DFT results

## Ca2Ga2O5 (Ima2), Zn on Ga's site
r2SCAN, against HSE06's band edges results
acceptor charge transition level referenced to the VBM: 1.17 eV
depth of the deepest CTL from the closest band edge: 1.17 eV

## pyrochlore Bi2Sn2O7 (Fd-3m)
r2SCAN+rVV10 results
theoretical energy band gap: 3.09 eV
experimental value: Bi2Sn2O7 (phase not stated): optical gap = 2.75 eV (Tauc plot, hydrothermal powder, UV-vis diffuse reflectance)

## Mg2GaSbN4 (Pc)
G0W0 from r2SCAN (with r2SCAN's spin-orbit coupling added) results
theoretical minimum direct band gap (G0W0+SOC): 3.26 eV
theoretical energy of the minimum direct gap above Eg in G₀W₀ with SO coupling: 0.00 eV

## (201)-oriented MnFeGa surface (Pnma)
r2SCAN meta-GGA results
surface energy γ: 1.69 J/m^2

## Ga2Al2C3 (R-3m)
the study of doping limits (r2SCAN, against HSE06's band edges) results
CBM energy minus n-type Fermi-level pinning energy: 0.06 eV
p-type pinning level E_pin − E_VBM: -0.09 eV

## V2InN (P63/mmc), (10-13) surface
DFT (PBEsol) results
surface energy γ: 1.73 J/m^2

## (100)-oriented SmNi2Sn2 surface (P4/nmm), no spin
r2SCAN meta-GGA results
surface energy γ: 1.19 J/m^2

## CaLaMgTaO6 (Pc)
r2SCAN meta-GGA results
E_form: -3.40 eV per atom

## Nb2CS MAX phase
r2SCAN+rVV10 results
net magnetic moment μ: 0.00 μ_B/atom

## CdAl4Sb4Te (Cm), no spin
r2SCAN meta-GGA results
theoretical energy band gap: 0.67 eV

## realgar (As4S4) (P21/c), (20-1) surface
r2SCAN+rVV10 results
surface energy γ: 0.20 J/m^2

## AlTeI (Pnma)
HSE06 hybrid DFT results
theoretical direct band gap: 3.02 eV
theoretical band gap with SOC: 2.75 eV

## In2AlN3 (I-4m2)
r2SCAN+rVV10 results
bulk modulus B: 164 GPa

## (112)-oriented Ag3SbS4 surface (I-42m)
r2SCAN meta-GGA results
surface energy γ: 0.33 J/m^2

## La2Ni2Zn (Immm)
r2SCAN meta-GGA results
calculated density: 7.54 g/cm3
energy above the convex hull of competing phases: 2 meV/atom
atomisation energy per atom: 4.04 eV per atom
density of states at the Fermi level: 0.77 per eV per atom

## Y3GaSi3 (Imm2)
r2SCAN meta-GGA results
V/N: 21.0 Å³ per atom

## (103)-oriented NdPt2AlSi surface (P4/nmm)
r2SCAN meta-GGA results
r2SCAN-calculated hydrogen adsorption energy ΔE_H: -0.70 eV
adsorption energy of OOH calculated with the r²SCAN functional: 1.643 eV
E_ads(H) − E_ads(OOH) (r²SCAN): -2.34 eV

## CaCoAsH (P4/nmm)
r2SCAN meta-GGA results
bulk modulus B: 66 GPa

## (21-34)-oriented LiBiS2 surface (R-3m)
r2SCAN meta-GGA results
surface energy γ: 0.36 J/m^2

## MgSn3 (Pm-3m)
r2SCAN+rVV10 results
V/N: 25.1 Å³ per atom

## ZrSnF6 (P2/c)
HSE06 hybrid DFT results
theoretical energy band gap: 5.06 eV

## Cd2Sb2O7 (Fd-3m)
derived from a search for surface states (r2SCAN) results
remark: may differ on a face or cut of like energy
bulk bandgap retention at the surface with a semilocal functional: 22 %

## (130)-oriented Sb2TeS5 surface (Cmcm)
r2SCAN+rVV10 results
remark: perhaps lowered by a distortion
surface energy γ: 0.16 J/m^2

## orthorhombic InVO4, element: Cu
HSE06 hybrid DFT results
average binding energy of interstitial Cu: -0.80 eV
volume expansion upon Cu insertion: 3.2 %
theoretical Eg (Cu-filled): 1.96 eV